First-principles data

HSE06 (partly with r²SCAN force constants) + T-matrix and Boltzmann transport run on zinc-blende ZnTe, substitutional Si on the Te site, [defect] = 1×10²⁰ cm⁻³, q = -2, ignoring scattering from mobile carriers (remark: the same calculation in r2SCAN missed its lab check on dopants that give free carriers; the defect's scattering is probably a little low; the change in the bonds probably reaches beyond the atoms calculated) finished: average rate of phonon scattering by defects at 0.5 THz = 0.074 ns⁻¹, average rate of phonon scattering by defects at 1 THz = 1.4 ns⁻¹, average rate of phonon scattering by defects at 1.5 THz = 43 ns⁻¹, average rate of phonon scattering by defects at 2 THz = 49 ns⁻¹
PBEsol on rescaled r²SCAN geometries run on Pt2Si (I4/mmm), free-standing 0.2 nm thick (112) film, 1 atomic layer, 300 K, current along [1-10] (remark: not checked against measurements) finished: ballistic conductance per unit width at E − E_F = -0.2 eV = 5.11 G₀/nm, ballistic conductance per unit width at E − E_F = -0.1 eV = 3.85 G₀/nm, ballistic conductance per unit width at E − E_F = +0.1 eV = 3.11 G₀/nm, ballistic conductance per unit width at E − E_F = +0.2 eV = 3.32 G₀/nm
r²SCAN+rVV10 run on α-cristobalite SiO2(101) surface with 4.9 single silanol groups per nm², band of the C-O stretch of CO bonded to Ru (the lower in wavenumber of 2 such; one mode per cell) at the reacting site before the step O-Ru(C5H5)(CO)2* + H2O → O-Ru(OH)(CO)2* + CpH (earlier: RuCpEt(CO)2 binds at O-H and loses Et as C2H6), 1.6 nm² surface cell (remark: such values missed their lab check in r2SCAN+rVV10) finished: ω_harm = 2035 cm^-1, harmonic wavenumber ν̃ of the deuterated analogue (D instead of H) = 2035 cm^-1
r²SCAN run on a-SnZnO_x (Sn:Zn = 1:1) (remark: a learned potential made the glass; this method missed its lab check) finished: density = 6.20 g/cm³
ωB97M-V/C-PCM//B3LYP-D4 run on the aqueous oxidation of the Si-H bond of Si(GeH3)3-H (a cluster model of SiGe) by H2O2 with HCl, 3 further explicit waters, etchant at 1 mol/L, its parts already together, one-step oxidation (remark: this method missed its lab check; probably too high, as this functional overestimates saddles with a long O-O bond) finished: transition-state Gibbs free energy relative to separated reactants, Si-O and H-O formation, Si-H and O-O cleavage and H transfer at 25 °C = 140.1 kJ mol⁻¹
rev-vdW-DF2 run on Mo(110) with O occupying threefold hollows at half-monolayer coverage, (2×1), band of the symmetric Mo-N stretch of NH bonded to two Mo and N (mixed with the skeletal bend at NH bonded to two Mo and N; one mode per cell) at the reacting site after the step N2H4 → NHNH2* + H* (N2H4 dissociates at a bond to H), 1.1 nm² surface cell (remark: the product may have lower forms) finished: average length of the stretching bonds = 2.145 Å
HSE run on N dangling bond (backed by two Si and one Ga) near the interface of Si3N4 on the polar faces of Al0.25Ga0.75N, 1.1 Å into the amorphous Si3N4 from interface 1, the metal face, (0001), of Al0.25Ga0.75N against Si3N4, total charge 0, reaction: N• + H2 → N-H + H (remark: one path at one site in one model; not checked against measurements) finished: reaction energy for infinitely separated reactants and products = 0.34 eV
DLPNO-CCSD(T)/CBS//B3LYP-D4 plus ωB97M-V/SMD solvation run on the aqueous cleavage of the Si-N bond of Si(NH2)3-NH2 (a cluster model of silicon nitride) by OH⁻, no further explicit waters, etchant at 1 mol/L, associative path (remark: this method missed its lab check; with so few waters the separated reactants lie too high, so the etchant seems too reactive) finished: Gibbs free energy of the reactant complex relative to the separated reactants at 25 °C = 16.0 kJ mol⁻¹, Gibbs free energy change at 25 °C from the separated reactants to transition state 1 (Si-O bond-forming step) = 55.2 kJ mol⁻¹, free energy of the adduct intermediate relative to the isolated reactants at 25 °C = 22.1 kJ mol⁻¹, G(TS2) − G(separated reactants) for Si–N bond breaking with H transfer at 25 °C = 76.5 kJ mol⁻¹, ΔG(separated reactants → product complex) at 25 °C = -48.5 kJ mol⁻¹
r²SCAN+rVV10 run on amorphous CaMgSi2O6 network, reaction Ca-O + NH3 → Ca-NH2 + H-O of one molecule with one Ca-O bond, typical site, 2.44 Å Ca–O bond between the attacked Ca (bonded to 5 O) and the leaving O (bonded to 1 Si, 1 Mg and 2 Ca, at 90°, 95° and 123° to the bond) (remark: a learned potential made the glass; other bonds change too; a higher saddle may lie on the way) finished: ΔE_ZPE at the TS (vs. free gas + empty glass) = 0.01 eV
r²SCAN run on Ru (P63/mmc), ordered alloy with Ag on 1 of 16 Ru sites, neutral Ru15Ag cell of symmetry P-6m2, in tension along [0001], other stresses relaxed (remark: run without spin, though a magnetic state lies lower at the highest stress) finished: interatomic distance for the most elongated Ru–Ru neighbor pair under 0% tensile strain = 2.651 Å, interatomic distance for the most elongated Ru–Ru neighbor pair under 1% tensile strain = 2.666 Å, interatomic distance for the most elongated Ru–Ru neighbor pair under 2.5% tensile strain = 2.690 Å, interatomic distance for the most elongated Ru–Ru neighbor pair under 5% tensile strain = 2.738 Å, interatomic distance for the most elongated Ru–Ru neighbor pair under 7.5% tensile strain = 2.816 Å, interatomic distance for the most elongated Ru–Ru neighbor pair under 8.8% tensile strain = 2.872 Å
ωB97X-D3(BJ) run on gas-phase oxidative addition Ru(acac)2(CO) + CH3CH2I → Ru(C2H5)(acac)2I(CO), acac: acetylacetonate finished: activation entropy at 298 K and 1 bar relative to the separated reactants on the singlet surface = -184.0 J/(mol K), zero-point vibrational energy contribution to the enthalpy of activation from separated reactants along the singlet path = 1.9 kJ mol⁻¹
PW6B95-D3(BJ)//ωB97X-D3(BJ) run on gas-phase protolytic ligand exchange between AlH(CH3)2 and HN(CH3)2 forming Al(N(CH3)2)(CH3)2 and H2 (remark: the same calculation in ωB97M-V missed its lab check on activation energies) finished: enthalpy of activation at 298 K (singlet pathway, from separated reactants) = -6.6 kJ mol⁻¹
r²SCAN run on amorphous form of Ga2O3, O atom (bonded to 3 Ga; 3.89 Å from the defect) at interstitial H (charge -1; as a hydroxyl; nearest metals Ga at 2.4 Å, Ga at 2.5 Å, Ga at 2.7 Å, Ga at 3.3 Å and Ga at 3.3 Å) (remark: not checked against measurements; a learned potential made the glass; metals trap two of the electrons; includes a lasting rearrangement of the glass; without the cell's charged background, about 0.2 eV higher per unit of positive charge; with the core hole its sign may differ) finished: initial-state oxygen 1s core-electron binding energy minus its mean value in the film without defects = -0.12 eV, initial-state O 1s core-level binding energy shift relative to the same atom in the defect-free structure = -0.09 eV
r²SCAN run on non-crystalline HfO2 carrying OH at 6.7 nm⁻², recoil ejection of Hf from the surface, primary knock-on atom Hf, 4.27 Å deeper than the outermost atom, 7 Hf–O bonds to the slab, directed along the normal toward vacuum, 1.19 nm² cell, 0 K (remark: a learned potential made the glass) finished: average Hf-O bond length to the surface before the kick = 2.16 Å, QTAIM charge of the kicked Hf atom prior to the kick = 2.63 e, average QTAIM charge of the O atoms directly bonded to it before the impulse = -1.32 e
PBEsol (partly with r²SCAN force constants) + T-matrix and Boltzmann transport run on baddeleyite (ZrO2), Fe interstitial, q = +3, S = 3/2, without phonon–carrier scattering, n_def = 1×10²⁰ cm⁻³ (remark: the same calculation in r2SCAN missed its lab check on dopants that give free carriers; the defect's scattering is probably a little low; leaves out scattering by the defect's spin or reorientation; the host's anharmonic force constants fit less well than usual) finished: average phonon-defect scattering rate at 1.5 THz due to force-constant changes only = 5.1 ns⁻¹, average phonon-defect scattering rate at 2 THz due to force-constant changes only = 14 ns⁻¹, average phonon-defect scattering rate at 3 THz due to force-constant changes only = 58 ns⁻¹, average phonon-defect scattering rate at 4 THz due to force-constant changes only = 120 ns⁻¹, average phonon-defect scattering rate at 6 THz due to force-constant changes only = 160 ns⁻¹, average phonon-defect scattering rate at 8 THz due to force-constant changes only = 190 ns⁻¹
r²SCAN+rVV10 run on XeF2 adsorption on fluorinated bixbyite In2O3(111), bridging F coverage 3.4 nm⁻², molecularly adsorbed at 0.56 per nm² (remark: not checked against measurements; at best metastable, as a reacted form is lower in r2SCAN+rVV10) finished: E_ads (negative for stable adsorption) = -0.87 eV